{"formula": "a-In-Ga-O (cation ratio In:Ga = 1:5)", "case": "Ga atom (bonded to 4 O; 3.87 Å from the defect) at an O vacancy holding one H (charge +1; as H on metal; the missing O was bonded to 3 Ga; nearest metals Ga at 1.5 Å, Ga at 1.9 Å, Ga at 3.4 Å, Ga at 3.6 Å and Ga at 3.6 Å)", "xc": "LAK on r²SCAN geometries", "remark": "such values missed their lab check; a learned potential made the glass; includes a lasting rearrangement of the glass", "⁷¹Ga C_Q [MHz]": 21.8}
{"formula": "In-Ga-Zn oxide (amorphous, 2:3:1 metal atomic ratio)", "case": "Ga atom (bonded to 4 O; 3.82 Å from the defect) at an O vacancy (charge 0; the missing O was bonded to 2 Ga and 1 Zn; nearest metals Ga at 1.6 Å, Ga at 1.7 Å, Zn at 2.7 Å, Ga at 3.4 Å and Zn at 3.5 Å)", "xc": "DFT-r2SCAN", "remark": "such values missed their lab check; a learned potential made the glass", "⁷¹Ga C_Q [MHz]": 12.4, "EFG tensor asymmetry": 0.22}
{"formula": "a-Ga-Zn-O (cation ratio Ga:Zn = 1:1)", "case": "Ga atom (bonded to 4 O; 3.96 Å from the defect) at an O vacancy (charge 0; the missing O was bonded to 4 Zn; nearest metals Zn at 1.8 Å, Zn at 1.8 Å, Zn at 1.9 Å, Zn at 3.0 Å and Ga at 3.3 Å)", "xc": "LAK on r²SCAN geometries", "remark": "such values missed their lab check; a learned potential made the glass; the sign means little, as η is near 1", "⁷¹Ga C_Q [MHz]": -18.3}
{"formula": "In-Ga-Zn oxide (amorphous, 2:1:2 metal atomic ratio)", "case": "Ga atom (bonded to 4 O; 3.96 Å from the defect) at an O vacancy (charge 0; the missing O was bonded to 2 In and 1 Zn; nearest metals In at 1.7 Å, In at 1.9 Å, Zn at 2.0 Å, Zn at 2.9 Å and Ga at 3.6 Å)", "xc": "HSE06 on r²SCAN geometries", "remark": "such values missed their lab check; a learned potential made the glass", "⁷¹Ga C_Q [MHz]": -17.1}
{"formula": "a-In-Ga-O (cation ratio In:Ga = 1:2)", "case": "Ga atom (bonded to 4 O; 2.41 Å from the defect) at an O vacancy (charge +2; the missing O was bonded to 1 In and 2 Ga; nearest metals Ga at 2.4 Å, In at 2.5 Å, Ga at 2.5 Å, In at 3.1 Å and Ga at 3.6 Å)", "xc": "LAK on r²SCAN geometries", "remark": "such values missed their lab check; a learned potential made the glass; includes a lasting rearrangement of the glass", "⁷¹Ga C_Q [MHz]": 24.3}
{"formula": "a-Ga-Zn-O (cation ratio Ga:Zn = 5:1)", "case": "Ga atom (bonded to 4 O; 3.14 Å from the defect) at an O vacancy with one H 2.2 Å away (charge -1; as H on metal; the missing O was bonded to 2 Ga and 1 Zn; the metals nearest to the vacant site are Ga at 1.6 Å, Ga at 1.7 Å, Zn at 2.4 Å, Ga at 3.0 Å and Ga at 3.1 Å)", "xc": "DFT-r2SCAN", "remark": "such values missed their lab check; a learned potential made the glass; metals trap two of the electrons", "⁷¹Ga C_Q [MHz]": -12.6, "EFG tensor asymmetry": 0.77}
{"formula": "In-Ga-Zn oxide (amorphous, 3:2:1 metal atomic ratio)", "case": "Ga atom (bonded to 4 O at 1.82 to 1.89 Å), sample 6, generated by quenching, no defect introduced", "xc": "DFT-r2SCAN", "remark": "such values missed their lab check; a learned potential made the glass", "⁷¹Ga C_Q [MHz]": 13.4, "EFG tensor asymmetry": 0.62}
{"formula": "In-Ga-Zn oxide (amorphous, 1:4:1 metal atomic ratio)", "case": "Ga atom (bonded to 4 O; 3.30 Å from the defect) at interstitial H (charge +1; as a hydroxyl; nearest metals Ga at 2.4 Å, Zn at 2.5 Å, Ga at 3.1 Å, Ga at 3.2 Å and Ga at 3.3 Å)", "xc": "DFT-r2SCAN", "remark": "such values missed their lab check; a learned potential made the glass; includes a lasting rearrangement of the glass", "⁷¹Ga C_Q [MHz]": 20.4, "EFG tensor asymmetry": 0.83}
{"formula": "a-Ga-Zn-O (cation ratio Ga:Zn = 2:1)", "case": "Ga atom (with a share of the trapped electrons; neighbours O at 1.93, 1.94 and 1.96 Å; nearest metal Ga at 2.58 Å; 3.93 Å from the defect) at interstitial H (charge -1; as a hydroxyl; nearest metals Ga at 2.5 Å, Zn at 2.5 Å, Zn at 2.5 Å, Ga at 3.0 Å and Ga at 3.0 Å)", "xc": "LAK on r²SCAN geometries", "remark": "such values missed their lab check; a learned potential made the glass; metals trap two of the electrons; includes a lasting rearrangement of the glass", "⁷¹Ga C_Q [MHz]": -29.2, "EFG tensor asymmetry": 0.30}
{"formula": "amorphous In-Ga oxide (In:Ga = 1:1)", "case": "Ga atom (bonded to 4 O; 2.28 Å from the defect) at interstitial H (charge +1; as a hydroxyl; nearest metals Ga at 2.3 Å, Ga at 2.5 Å, In at 2.7 Å, In at 2.8 Å and Ga at 3.3 Å)", "xc": "HSE06 on r²SCAN geometries", "remark": "such values missed their lab check; a learned potential made the glass; includes a lasting rearrangement of the glass", "⁷¹Ga C_Q [MHz]": -20.2}
{"formula": "a-In-Ga-O (cation ratio In:Ga = 2:1)", "case": "Ga atom (with a share of the trapped electrons; neighbours O at 1.90, 1.96, 2.02 and 2.07 Å; nearest metal In at 2.71 Å; 4.5 Å from the defect) at interstitial H (charge -1; as a hydroxyl; nearest metals Ga at 2.3 Å, Ga at 2.4 Å, In at 2.6 Å, In at 2.8 Å and Ga at 3.0 Å)", "xc": "LAK on r²SCAN geometries", "remark": "such values missed their lab check; a learned potential made the glass; it may ionize in a larger cell; metals trap two of the electrons, and in HSE06 such forms are almost never as stable as charge +1; includes a lasting rearrangement of the glass", "⁷¹Ga C_Q [MHz]": 6.5, "EFG tensor asymmetry": 0.23}
{"formula": "a-In-Ga-O (cation ratio In:Ga = 3:1)", "case": "Ga atom (bonded to 5 O; 2.49 Å from the defect) at an O vacancy holding one H (charge -1; as H on metal; the missing O was bonded to 3 In and 1 Ga; nearest metals In at 2.1 Å, In at 2.2 Å, Ga at 2.5 Å, In at 2.7 Å and In at 3.6 Å)", "xc": "HSE06 on r²SCAN geometries", "remark": "such values missed their lab check; a learned potential made the glass; it may ionize in a larger cell; metals trap two of the electrons, and in HSE06 such forms are almost never as stable as charge +1", "⁷¹Ga C_Q [MHz]": 38.1}